DFT results

a free-standing (111) film of 5 cation layers cut from polar orthorhombic (Pca21) Hf0.5Zr0.5O2 (polar axis c, Hf and Zr in alternate planes, with 2 × (O replaced by NH) on each face per 45 Å² cell) was studied in r²SCAN+rVV10 (remark: not checked against measurements), where its polar displacement Δz (cation minus anion) in the central layers of the slab, toward the positive surface equals 0.074 angstrom.

the F-decorated V_N near the interface between Al2SiO5 and GaN(0001) (depth 0.8 Å in the GaN, N-polar (000-1) face against Al2SiO5, interface 2) was studied in r²SCAN (remark: one site in one model; includes a wider rearrangement of the stack; its depth differs with its charge; not checked against measurements), where its binding energy of F relative to a free F atom (positive if bound), charge state 0 before and after binding equals 5.36 eV and its energy gain on capture of a neutral F atom from vacuum (Fermi level at the GaN conduction-band minimum, positive if exothermic) equals 4.92 eV.

The P(In)-Sn(In) complex in zinc-blende indium phosphide (charge +1, Cs symmetry, local vibrational mode: the 3rd highest of 11, mostly of atoms other than the defect's P, in a phonon gap) was studied in r²SCAN, where its fraction of the mode's kinetic energy on one P atom 2.26 Å from the defect P (largest among 3 such atoms) equals 0.40, its fraction of the mode's kinetic energy on one P atom 2.26 Å from the defect P (2nd largest among 3 such atoms) equals 0.15, its mode kinetic energy fraction on the 3rd largest contributor of the 3 P neighbours 2.26 Å from the defect's P equals 0.03 and its fraction of the mode's kinetic energy on a nearby P atom equals 0.03.

A C atom (bonded to 3 H and N; C-N 1.43 Å) of intact adsorbed Ta(NMe2)5 on bare m-HfO2(-111) surface (surface coverage 0.76 nm⁻²) was studied in HSE06 ΔSCF on r²SCAN+rVV10 geometries (remark: its lab check passed, but had no case like this; partly dissociated, with a bond stretched by over 18%), where its C 1s core ionization energy (relative to the vacuum level of the surface with no adsorbate, calibrated using one experimental peak) equals 290.93 eV.

An O atom (bonded to 3 In and 1 Zn; 2.89 Å from the defect) at an O vacancy holding one H (charge -1; as H on metal; the missing O was bonded to 3 In; nearest metals In at 1.7 Å, In at 2.3 Å, In at 2.5 Å, In at 3.0 Å and In at 3.0 Å) in amorphous In-Zn oxide (In:Zn = 2:1) was studied in LAK on r²SCAN geometries (remark: such values missed their lab check; a learned potential made the glass; the structure isn't a minimum in HSE06; it may ionize in a larger cell; metals trap two of the electrons, and in HSE06 such forms are almost never as stable as charge +1), where its ¹⁷O quadrupolar coupling constant C_Q equals -2.96 MHz.

Within HSE06 ΔSCF, a Zn atom (bonded to 4 O at 1.92 to 2.02 Å; 4.3 Å from the defect's centre; 5.1 Å into the amorphous InGaZn4O7 from the interface) at N on O's site with added H (charge +3; spin moment 1 μB; 5.8 Å into the amorphous InGaZn4O7 from the interface) in a stack of a-Al2O3/a-InGaZn4O7 stack (remark: atoms' shifts narrowly missed their lab check; one small model of the interface; the mean of any spin-split line; includes a wider rearrangement of the stack; atoms move off their sites) is found to have a Zn 2p binding energy shift with respect to the same atom without the defect of 0.92 eV.

An O atom (bonded to 1 Ga and 3 Zn at 1.84 to 2.09 Å) (the higher in coupling of 2 such) in amorphous oxide of Ga and Zn in the atomic ratio 1:2 (quenched structure 3, no defects) was studied in HSE06 on r²SCAN geometries (remark: such values missed their lab check; a learned potential made the glass), where its ¹⁷O quadrupolar coupling constant C_Q equals 3.17 MHz.

substitutional P on the Si site with added H near the SiO2/4H-SiC{0001} interface (4H-SiC(0001) Si-face/SiO2, interface no. 1, 3.2 Å on the semiconductor side) was studied in r²SCAN (remark: one site in one model; not checked against measurements), where its H binding energy, interstitial reference 7.0 Å into the 4H-SiC (positive = bound), E_F at the 4H-SiC midgap equals 0.40 eV and its energy to release H into an interstitial site 7.0 Å into 4H-SiC, Fermi level at the 4H-SiC conduction-band minimum equals 0.58 eV.

The etch step (*Si)(*SiH)2SiH + H2O(g) + H2O(g) → (*SiH)2SiH(OH) + *SiH + H2O(g) (H2O breaking the Si-Si back bond, with a second H2O as the proton's relay) on (110) surface of silicon with every outermost atom terminated by a single hydrogen atom (simulation cell of 1.25 nm²) was studied in rev-vdW-DF2//r²SCAN+rVV10 (remark: not checked against measurements), where its coadsorption energy E_coads of both reactant molecules (negative = bound) equals -0.50 eV, its reaction energy ΔE_r (free reactants → free products) equals -0.16 eV, its rxn energy (sep. reactants → sep. products, best site found) equals -0.23 eV, its relative energy of the adsorbed product state (separated reactants = 0) equals -0.52 eV and its energy required to desorb the volatile reaction product equals 0.36 eV.

Within DD-PBE0 on HSE06 geometries, the Ca(Al)-Ge(Al) complex in corundum (alumina) (charge +2, spin 1, about C1 symmetry, nucleus: O with 4 Al at 1.88 to 2.15 Å and 1 O at 2.13 Å, 7.14 Å from the atom with the most spin) is found to have an isotropic ¹⁷O hyperfine constant A_iso of -32.3 MHz, a ¹⁷O dipolar hyperfine coupling T (A∥ = a_iso + 2T) of -41.1 MHz, a ¹⁷O NQCC of -8.67 MHz and a ∫(ρ↑ − ρ↓) dV over the atom's Voronoi cell of 0.497 electrons.

Within HSE06, an Ir(Ga) center in CuAu-ordered Ga0.5Al0.5As (space group #115) (alloy with an ordered atomic arrangement) (remark: a charge may not be stable) is found to have a highest stable charge state of 2 e.

A C atom (bonded to 3 H and N; C-N 1.46 Å; one of 4 alike) of intact adsorbed Sn(NMe2)4 on adsorbate-free W (110) facet (surface coverage 0.88 nm⁻²) was studied in RPBE ΔSCF on r²SCAN+rVV10 geometries (remark: its lab check passed, but had no case like this; at best metastable, as a reacted form is lower), where its C 1s core-level binding energy relative to E_F (calibrated against one experimental peak) equals 285.18 eV.